Computed values

Ba2Pt3AgSn4 [P-4m2] by r2SCAN => density of states within about 0.4 eV of the Fermi level 0.464 states/eV per atom
Sc2AlN [P63/mmc], In atom occupying an Al lattice site (In_{Al}), 1 in 8 by HSE06 => density of states within about 0.4 eV of the Fermi level 0.411 states/eV per atom
Sr3Ti2AlO9 [P-3m1], neutral O vacancy (V_{O}) (next to 1 Al and 1 Ti), 45-atom cell by PBEsol => density of states within about 0.4 eV of the Fermi level 0.268 states/eV per atom
NbSn2Se3S3 [Cm] by r2SCAN+D3(BJ) => density of states within about 0.4 eV of the Fermi level 0.242 states/eV per atom, energy of mixing from NbSn2S6 and NbSn2Se6 in the C2/m structure -7.155 meV/atom
Y4SbAsSe2 [P2/m], Ge substituting for Sb, 1 in 4 by PBEsol => density of states within about 0.4 eV of the Fermi level 0.324 states/eV per atom
MgZr3N [Pm-3m], As atom occupying a N lattice site (As_{N}), 1 in 8 by LDA => density of states within about 0.4 eV of the Fermi level 0.638 states/eV per atom
Pt2SnSb3 [Pm], Pb atom occupying a Sb lattice site (Pb_{Sb}) (site 3 of 3), 8.33% Pb by optB88-vdW => density of states within about 0.4 eV of the Fermi level 0.301 states/eV per atom
Ti2SbS [R3m], neutral O at an interstitial site (O_{i}), 52-atom cell by HSE12 => density of states within about 0.4 eV of the Fermi level 0.462 states/eV per atom
MnPd14Ga [P4/mmm], Zn substituting for Pd (site 2 of 5), 1 in 28 by HISS => density of states within about 0.4 eV of the Fermi level 0.336 states/eV per atom, spin polarisation near the Fermi level -29.75 %, largest spin moment on one atom 4.517 μB
TiSn3S4Te4 [C2/m] by SG4 => density of states within about 0.4 eV of the Fermi level 0.404 states/eV per atom
ordered Ba0.5Ca0.5Au5 [Pmmm] by HSE06 => density of states within about 0.4 eV of the Fermi level 0.305 states/eV per atom
ScIr2Ga4 [R-3m], Zn atom occupying a Ga lattice site (Zn_{Ga}) (10-fold site), 1 in 16 by r2SCAN => density of states within about 0.4 eV of the Fermi level 0.430 states/eV per atom
Sn5BiSe6 [C2/m], In atom occupying a Sn lattice site (In_{Sn}) (site 3 of 3), 1 in 20 by optB88-vdW (remark: doubtful: the cells may differ in a second way, such as a distortion that only some of them made, so their differences needn't come from the stated change) => density of states within about 0.4 eV of the Fermi level 0.285 states/eV per atom
ordered Hf0.5Zr0.5Ni2 [F-43m], neutral antisite Hf on the Zr sublattice (Hf_{Zr}), 24-atom cell by optB86b-vdW => density of states within about 0.4 eV of the Fermi level 0.903 states/eV per atom
YPtP [P-6m2], Hf atom occupying an Y lattice site (Hf_{Y}), 1 in 12 by sX-LDA => density of states within about 0.4 eV of the Fermi level 0.316 states/eV per atom
CaRhBi2 [P4/nmm] by HSE06 => density of states within about 0.4 eV of the Fermi level 0.493 states/eV per atom
C15 LaPt2 by HSE06 => density of states within about 0.4 eV of the Fermi level 0.361 states/eV per atom
ScZn2 [P63/mmc], neutral Sc vacancy, 36-atom cell by PBEsol => density of states within about 0.4 eV of the Fermi level 0.775 states/eV per atom
SrPd4Ag [F-43m], Cd atom occupying an Ag lattice site (Cd_{Ag}), 25% Cd by HSE06 => density of states within about 0.4 eV of the Fermi level 0.475 states/eV per atom
MgIn7 [Fm-3m], Cd atom occupying a Mg lattice site (Cd_{Mg}), 1 in 4 by AM05 (remark: doubtful) => density of states within about 0.4 eV of the Fermi level 0.517 states/eV per atom
Ir2AuZn4 [Cmmm] by PBEsol => density of states within about 0.4 eV of the Fermi level 0.310 states/eV per atom
Hf4CuSi [P4/mcc], Nb atom occupying a Hf lattice site (Nb_{Hf}), 1 in 16 by r2SCAN => density of states within about 0.4 eV of the Fermi level 0.858 states/eV per atom
Ni2AuSn2 [P3m1] by r2SCAN+rVV10 => density of states within about 0.4 eV of the Fermi level 0.365 states/eV per atom
Zr4Zn3Al [P4/mmm], neutral antisite Al on the Zn sublattice (Al_{Zn}) (site 1 of 2), 32-atom cell by HISS => density of states within about 0.4 eV of the Fermi level 0.510 states/eV per atom